First-principles data

According to MS0, ordered Sc0.2In0.2Ga0.2Al0.4N (C2221) (remark: doubtful: it includes the strain energy of another functional's geometry) has an enthalpy of mixing ΔH_mix from the I-4m2 end members In2GaAl2N5 and Sc2GaAl2N5 of -13.19 meV atom⁻¹.

At the r²SCAN level, ordered Sc0.3In0.1Ga0.2Al0.4N (C2) shows an enthalpy of mixing ΔH_mix from the I-4m2 end members In2GaAl2N5 and Sc2GaAl2N5 of -4.456 meV atom⁻¹.